DFT results

CsRbO2Cl in Cm / DFT (r2SCAN) / volume: 29.4 Å³/atom
MgCdZn₃S₅ in R3m, #160 / DFT-PBEsol (remark: without LO-TO splitting) / ω_max(Γ): 392 cm⁻¹
Y₂Ir₂In in Immm, #71, (100) biaxial strain, ε = -1.5% / DFT (r2SCAN) (remark: without LO-TO splitting) / ω_max(Γ): 193 cm⁻¹
MgTi₂Au₃ in P4/mmm, #123 / DFT (r2SCAN) (remark: without LO-TO splitting) / ω_max(Γ): 244 cm⁻¹
ZrMgSi in P6̄m2, #187 / PET-OMAD-S (machine-learned potential) (remark: doubtful: it relaxed to a cell whose proportions differ from the given one's by over 8%) / K0: 98 GPa
FeCo₄Pd in P3m1, #156 / DFT (r2SCAN) / frequency of the lowest Γ-point optical mode (negative values denote imaginary frequencies): -60.32 cm⁻¹
Zn₂Cd₂OTe₃ in C2, #5 / hybrid DFT (HSE06) / volumetric mass density: 5.981 g/cm³ / average distance from each atom to its closest neighbor: 2.319 Å / a-axis lattice constant: 12.87 Å / cell length b: 6.028 Å / lattice parameter c: 6.012 Å / cell angle beta (conventional cell): 116.1 degrees
Al₅P₃As₂ in R3m, #160 / GFN1-xTB (tight binding) / volume: 21.5 Å³/atom